We ran binary-encounter-Bethe (BEB) theory on Hartree-Fock orbitals with an ωB97M-V threshold on gaseous MoBr2(CO)2 (name: dibromodicarbonylmolybdenum) (remark: not checked against measurements; Hartree-Fock's electronic state may differ from DFT's) and found that its total electron-impact ionization cross section at 70 eV is 16.8 Å², its total electron-impact ionization cross section at 100 eV is 16.4 Å², its total electron-impact ionization cross section at 200 eV is 13.1 Å², its total electron-impact ionization cross section at 500 eV is 7.76 Å² and its total electron-impact ionization cross section at 1000 eV is 4.73 Å².

When gaseous GeMeCl2 (name: dichloro(methyl)germanium) is calculated with binary-encounter-Bethe (BEB) theory on Hartree-Fock orbitals with an ωB97M-V threshold (remark: not checked against measurements), the total electron-impact ionization cross section at 70 eV is 12.2 Å², the total electron-impact ionization cross section at 100 eV is 11.7 Å², the total electron-impact ionization cross section at 200 eV is 8.93 Å², the total electron-impact ionization cross section at 500 eV is 5.09 Å² and the total electron-impact ionization cross section at 1000 eV is 3.04 Å².